DFT results

| formula | symmetry | system | theory | remark | result |
|---|---|---|---|---|---|
| monoclinic CoPt3 | C2/m | +1.2% (001) biaxial strain | PET-OMat-S (machine-learned potential) | - | ΔE vs. the undeformed cell 3.839 meV per atom; avg. in-plane stress (+ = tension) 3.450 GPa |
| GaAlB2N4 | Cm | -0.8% biaxial strain in the (100) plane | TM | - | ΔE vs. the undeformed cell 2.068 meV per atom; avg. in-plane stress (+ = tension) -4.779 GPa |
| trigonal MgZnSe2 | P3m1 | uniaxial ε_[0001] = -3%, ε_⊥ = 0 | WC | - | ΔE vs. the undeformed cell 6.445 meV per atom; stress along the uniaxial loading direction (positive for tension) -2.737 GPa |
| tetragonal Sc2NbZn | P4/mmm | -2.4% (100) biaxial strain | PET-OMat-S (machine-learned potential) | - | ΔE vs. the undeformed cell 10.35 meV per atom; avg. in-plane stress (+ = tension) -3.467 GPa |
| trigonal CaMg5As4 | P-3m1 | under biaxial strain of -4.5% in the (10-10) plane, other dimensions fixed | r2SCAN+rVV10 | - | ΔE vs. the undeformed cell 41.82 meV per atom; avg. in-plane stress (+ = tension) -7.480 GPa |
| β-HgS | F-43m | strained +3.6% in shear between [110] and [001] | DFT-LDA | - | ΔE vs. the undeformed cell 2.402 meV per atom; stress in shear 0.863 GPa |
| trigonal Na2PdC2 | P-3m1 | ε_[0001] = -3.6%, uniaxial | PET-MAD-S 1.6+D3(BJ) (machine-learned potential) | - | ΔE vs. the undeformed cell 29.24 meV per atom; stress along the uniaxial loading direction (positive for tension) -15.91 GPa |
| tetragonal Ga2S2Te | I4_1md | uniaxial ε_[100] = +3%, ε_⊥ = 0 | PET-OMAD-S (machine-learned potential) | - | ΔE vs. the undeformed cell 4.594 meV per atom; stress along the uniaxial loading direction (positive for tension) 1.859 GPa |
| hexagonal CaCdAsH | P6_3mc | uniaxial ε_[11-20] = +1.5%, ε_⊥ = 0 | MACE-MPA-0 (machine-learned potential) | - | ΔE vs. the undeformed cell 1.221 meV per atom; stress along the uniaxial loading direction (positive for tension) 1.250 GPa |
| tetragonal Zr2TiAu | P4/mmm | under biaxial strain of +1.6% in the (100) plane, other dimensions fixed | EAM (force field) | - | ΔE vs. the undeformed cell 8.258 meV per atom; avg. in-plane stress (+ = tension) 3.824 GPa |
| half-Heusler ScPdSb | F-43m | +1.5% biaxial strain in the (001) plane | vdW-DF-C09 | - | ΔE vs. the undeformed cell 4.411 meV per atom; avg. in-plane stress (+ = tension) 2.225 GPa |
| tetragonal Cs2PoBrCl5 | I4mm | +2% (100) biaxial strain | DFT (PBEsol) | - | ΔE vs. the undeformed cell 1.618 meV per atom; avg. in-plane stress (+ = tension) 0.374 GPa |
| HfSe3 | P21/m | +1.5% shear strain between [100] and [010] | rVV10 | - | ΔE vs. the undeformed cell 0.457 meV per atom; stress in shear 0.392 GPa |
| fluorite CaF2 | - | strained +2.25% in shear between [001] and [110] | vdW-DF | - | ΔE vs. the undeformed cell 0.663 meV per atom; stress in shear 0.649 GPa |
| trigonal InGaAlP3 | P3m1 | +1% (0001) biaxial strain | DFT (PBEsol) | - | ΔE vs. the undeformed cell 2.152 meV per atom; avg. in-plane stress (+ = tension) 1.611 GPa |
| tetragonal Ti3MoCuNi | I4/mmm | +1% (110) biaxial strain | CHGNet 0.3.0 (machine-learned potential) | - | ΔE vs. the undeformed cell 0.870 meV per atom; avg. in-plane stress (+ = tension) 0.963 GPa |
| orthorhombic SiSn | Imm2 | ε_[001] = -3%, uniaxial | DFT (PBEsol) | - | ΔE vs. the undeformed cell 5.450 meV per atom; stress along the uniaxial loading direction (positive for tension) -1.944 GPa |
| orthorhombic CdHgSTe | Pmm2 | +0.8% (001) biaxial strain | r2SCAN+rVV10 | - | ΔE vs. the undeformed cell 0.434 meV per atom; avg. in-plane stress (+ = tension) 0.292 GPa |
| trigonal TiSn3S3Se5 | P3m1 | ε_[1-100] = -0.8%, uniaxial | optB88-vdW | - | ΔE vs. the undeformed cell 0.440 meV per atom; stress along the uniaxial loading direction (positive for tension) -0.827 GPa |
| gamma-TeO2 | P2_12_12_1 | strained +4.5% in shear between [010] and [001] | DFT (PBEsol) | - | ΔE vs. the undeformed cell 4.584 meV per atom; stress in shear 2.147 GPa |
| tetragonal SnGe6Si | I-4 | +2% (001) biaxial strain | SevenNet-0 (machine-learned potential) | - | ΔE vs. the undeformed cell 3.229 meV per atom; avg. in-plane stress (+ = tension) 1.042 GPa |
| orthorhombic Al4NP3 | Amm2 | under biaxial strain of +1.5% in the (001) plane, other dimensions fixed | r2SCAN meta-GGA | - | ΔE vs. the undeformed cell 5.505 meV per atom; avg. in-plane stress (+ = tension) 3.273 GPa |
| trigonal Mg3Cd3Se2Te4 | P3m1 | -0.5% (0001) biaxial strain | MACE-MPA-0 (machine-learned potential) | - | ΔE vs. the undeformed cell 0.333 meV per atom; avg. in-plane stress (+ = tension) -0.324 GPa |
| tetragonal Hg2SnSiAs4 | I-4 | -1% (001) biaxial strain | r2SCAN+rVV10 | - | ΔE vs. the undeformed cell 1.253 meV per atom; avg. in-plane stress (+ = tension) -0.787 GPa |
| monoclinic Sb2SO6 | C2/c | -1.5% (010) biaxial strain | PET-MAD-S 1.6 (machine-learned potential) | - | ΔE vs. the undeformed cell 1.059 meV per atom; avg. in-plane stress (+ = tension) -0.809 GPa |
| trigonal In2AlP3 | P-3m1 | under biaxial strain of -3% in the (0001) plane, other dimensions fixed | CHGNet 0.3.0 (machine-learned potential) | - | ΔE vs. the undeformed cell 18.04 meV per atom; avg. in-plane stress (+ = tension) -4.892 GPa |
| monoclinic CsC2O2 | C2/m | uniaxial ε_[010] = +2.4%, ε_⊥ = 0 | MS1 | - | ΔE vs. the undeformed cell 0.963 meV per atom; stress along the uniaxial loading direction (positive for tension) 0.949 GPa |
| monoclinic Ge2STe | Cm | +0.5% (001) biaxial strain | r2SCAN meta-GGA | doubtful: it relaxed to a cell whose proportions differ from the given one's by over 8% | ΔE vs. the undeformed cell 0.193 meV per atom; avg. in-plane stress (+ = tension) 0.246 GPa |
| wurtzite GaP | P63mc | +3.6% biaxial strain in the (10-10) plane | PET-OMAD-S (machine-learned potential) | - | ΔE vs. the undeformed cell 25.16 meV per atom; avg. in-plane stress (+ = tension) 5.309 GPa |
| monoclinic AuPS2 | Pm | under biaxial strain of +2% in the (100) plane, other dimensions fixed | rVV10 | - | ΔE vs. the undeformed cell 6.840 meV per atom; avg. in-plane stress (+ = tension) 2.295 GPa |
| tetragonal Fr2NaGaCl5F | I4mm | strained +1.8% in shear between [110] and [001] | r2SCAN meta-GGA | - | ΔE vs. the undeformed cell 0.455 meV per atom; stress in shear 0.311 GPa |
| monoclinic Ca2O2Cl3 | C2/m | ε_[100] = -3%, uniaxial | MACE-MPA-0 (machine-learned potential) | doubtful: it relaxed to a cell whose proportions differ from the given one's by over 8% | ΔE vs. the undeformed cell 2.139 meV per atom; stress along the uniaxial loading direction (positive for tension) -0.968 GPa |